Computed values

- Cu2CdSiO4 in Pmn21: SevenNet-0 (machine-learned potential) E_f -1.4 eV atom⁻¹
- Sr₂ScSbO₆ in I4/m: r2SCAN+D3(BJ) calculated widest DOS gap near the Fermi level EF 4.565 eV, calculated E_LUMO − E_HOMO 4.565 eV
- Hf₂Nb₂In in I4/mmm: WC electronic density of states near the Fermi level (within about 0.4 eV) 0.901 states/eV per atom
- SrTeO₄ in P2/c, (010) surface, 18.1 Å thick film: PBEsol+D3 (remark: doubtful: it includes the strain energy of another functional's geometry) E_surf 0.7 J/m²
- BaBiO3 in P-1, Pb substituting for Bi (site 2 of 2), 1 in 6: DFT (PBEsol) electronic density of states near the Fermi level (within about 0.4 eV) 0.128 states/eV per atom
- Ir₄Pt₄CuNi₅ in P1̄: r2SCAN meta-GGA mean bond length at the Ni site for 12-fold coordination 2.644 angstrom
- Ni₃CuAl₄ in Im3̄m, neutral V(Ni), supercell size: 32 atoms: r2SCAN+rVV10 electronic density of states near the Fermi level (within about 0.4 eV) 0.338 states/eV per atom
- Ta3NbO8F4 in Pmm2: HSE06 hybrid DFT average volume per atom 15 Å³/atom
- CsKPdH₂ in I4mm, neutral V(H) (5-fold site), 25-atom simulation cell, with respect to the elemental phases: MS-PBEl E_f 1.4 eV
- AgCuF₆ in P312, neutral V(F), supercell size: 24 atoms: r2SCAN+D4 total spin moment ms of the cell 1 μB, largest single-site spin moment (m_max) 1.054 μB
- BaO in P4₂/mnm: r2SCAN meta-GGA lattice parameter a 6.979 angstrom, unit-cell edge length c 4.447 angstrom
- La₂Ni₃RhGe₄ in C222: HSE06 hybrid DFT electronic density of states near the Fermi level (within about 0.4 eV) 0.462 states/eV per atom
- Rh₃Al in P4/mbm, neutral Al(Rh) (12-fold site), supercell size: 32 atoms: r2SCAN meta-GGA electronic density of states near the Fermi level (within about 0.4 eV) 0.750 states/eV per atom
- MgCu₂Zn₄ in R3̄m, (0001) surface, 12.4 Å thick film: WC (remark: doubtful: it includes the strain energy of another functional's geometry) E_surf 1.8 J/m²
- InAl2AsSb2 in Imm2: WC frequency of the lowest Γ-point optical mode (negative values denote imaginary frequencies) 55.88 cm⁻¹
- In₈N₃As₅ in I4̄m2: r2SCAN-L electronic density of states near the Fermi level (within about 0.4 eV) 0.215 states/eV per atom
- MgSc₂CSn in P2/m: r2SCAN-L electronic density of states near the Fermi level (within about 0.4 eV) 0.177 states/eV per atom
- ordered WSi₁.₅Ge₀.₅ in Amm2, (010) surface, 4.6 Å thick film: r2SCAN meta-GGA E_surf 2.2 J/m²
- HfSnS₂Te₂ in P3m1, neutral Te(S) (site 1 of 4), supercell size: 36 atoms: rev-vdW-DF2 electronic density of states near the Fermi level (within about 0.4 eV) 0.348 states/eV per atom
- Y4ScAs5 in I4/m: PET-OMat-S (machine-learned potential) elastic tensor component C44 35.26 GPa, Poisson's ratio (Voigt–Reuss–Hill average) 0.234, longitudinal wave velocity of the polycrystalline aggregate 5.067 km s⁻¹, vt (polycrystal) 2.985 km s⁻¹, Debye temperature from elastic constants 341.4 K
- MgBe₂P₂ in P3̄m1, (112̄0) surface, 5.4 Å thick film: HSE06 hybrid DFT calculated lowest direct bandgap 1.596 eV
- Hf₃Ti₃GeSi₂ in P6̄2m, (101̄0) surface, 18.1 Å thick film: HSE06 hybrid DFT electronic density of states near the Fermi level (within about 0.2 eV) 0.492 states/eV per atom
- Ti₄Co₇Ge₆ in Im3̄m, Ga(Ti), 1 in every 8 substituted: HSEsol electronic density of states near the Fermi level (within about 0.4 eV) 0.528 states/eV per atom
- ordered WAl₀.₅In₀.₅O₄ in Cm: DFT (PBEsol) mixing energy relative to WAlO₄ and WInO₄ in the C2/m structure 15.62 meV atom⁻¹